Ca-Co-Zn compound CaCo2Zn9 in P6/mmm, No. 191 by GGA-PBEsol (remark: doubtful: the average over energy may be far from the value at the Fermi level itself, and can even change the other way) -> average DOS within approximately ±0.4 eV of the Fermi level 0.537 states/eV per atom
TaGe2 in I4/mmm, +3% uniaxial strain along [100], other dimensions held by rev-vdW-DF2 (remark: without LO-TO splitting) -> highest optical phonon frequency at Γ 213 1/cm
Ti3YN in Pm-3m by SevenNet-l3i5 (machine-learned potential) (remark: without LO-TO splitting) -> highest optical phonon frequency at Γ 170 1/cm
Sc3YIn2Ga3As9 in P31m by vdW-DF -> average DOS within approximately ±0.4 eV of the Fermi level 0.340 states/eV per atom
Ir-Cu-Al compound IrCuAl6 in P-6m2, No. 187 by MACE-MPA-0 (machine-learned potential) -> V/N 15 Å^3/atom
WTiC in Pna21 by GGA-PBE -> maximum first-shell bond length around tungsten 2.128 Å
Pb2CGe in Pm by GGA-PBEsol -> enthalpy of formation 0.6 eV per atom
gallium vanadium carbide (GaVC2) in P3m1, No. 156, +2.4% biaxial strain in the (0001) plane by PET-MAD-S 1.6 (machine-learned potential) -> V/N 12 Å^3/atom
Ba2FeTaO6 in P4/mmm by rSCAN (remark: not the ground state) -> average DOS within approximately ±0.2 eV of the Fermi level 0.140 states/eV per atom, spin polarization P close to the Fermi level -67.36 %, maximum site-projected spin moment 4.008 Bohr magnetons
tin cadmium telluride (SnCdTe2) in R-3m, No. 166, at 3 GPa by DFT-LDA -> average DOS within approximately ±0.2 eV of the Fermi level 0.291 states/eV per atom, mean Fermi speed 7.633 10⁵ m/s
Ni3Cu3Sb2 in Pmm2 by DFT-LDA -> theoretical density 9.864 g cm⁻³, average nearest-neighbour interatomic distance 2.548 Å, unit-cell edge length a 4.233 Å, unit-cell parameter b 5.317 Å, lattice parameter c 4.564 Å, average distance from the Ni site to its first coordination shell 2.609 Å
lead zirconium hafnium oxide (Pb2ZrHfO6) in Pmm2, No. 25, on the lattice of Pb2ZrTiO6 by GGA-PBEsol -> average nearest-neighbour interatomic distance 2.101 Å, ⟨d⟩ from the Hf site to its 5 NNs 2.011 Å